First-principles data

| Crystal | Space group | measured | Method | Result |
|---|---|---|---|---|
| AsO2 (arsenic dioxide) | Pnma | - | an optimally tuned hybrid with spin-orbit coupling | computed bandgap 6.60 eV |
| K2VF4 | I4/mmm | - | r2SCAN+U | computed smallest direct band-gap energy E_g,dir 2.38 eV |
| K2ThI6 | P-31m | - | vdW-DF-cx | density 4.07 g/cm³; decomposition energy (negative if stable) 36 meV per atom |
| ordered Rb0.5Li0.5SbO3 | P-1 | - | r2SCAN+rVV10 | density 5.21 g/cm³; decomposition energy (negative if stable) 16 meV per atom; cohesive energy of the solid 4.35 eV atom⁻¹ |
| BaBi2F8 | I222 | - | PBE | magnetization M 0.00 μB/atom |
| Tl2CuBeF6 | P-1 | - | r²SCAN | density 6.31 g/cm³; cohesive energy of the solid 4.11 eV atom⁻¹ |
| MoCl5 | Pnna | MoCl5 (C2/m): formation enthalpy = -0.91 eV/atom (298 K) | r2SCAN+U+rVV10 | ΔE_f -0.88 eV atom⁻¹ |
| CsPt4Sb2 | I4/mmm | - | r2SCAN+rVV10 | magnetization M 0.00 μB/atom |
| Ir2MnAl | I4/mmm | - | r²SCAN | max. atomic moment 3.61 μ_B; saturation magnetization 0.86 T; abs((N_↑ − N_↓)/(N_↑ + N_↓)) at E_F 89 %; min(E_non-FM) − E_FM 6 meV per magnetic atom |
| Mn2CrHf2N5 | R3m | - | HSE06+D3 | computed bandgap 2.31 eV |
| YPtCd2 | Fm-3m | - | r²SCAN | cell volume per atom 20.0 Å^3/atom |
| C15 TaCo2 | Fd-3m | - | PBE | magnetization M 0.22 μB/atom |
| Nb2O2BrF5 | P1 | - | r2SCAN+rVV10 | ΔE_f -2.96 eV atom⁻¹ |
| K4(CO3)(O2) | P21/m | - | PBEsol | density 2.20 g/cm³ |
| Rb3Mn2P2F | I4/mmm | - | r²SCAN | max. atomic moment 3.87 μ_B; saturation magnetization 0.00 T; min(E_non-FM) − E_FM -453 meV per magnetic atom |
| CuZrNb2Se6 | P6_3/mcm | - | r2SCAN+rVV10 | ΔE_f -1.01 eV atom⁻¹ |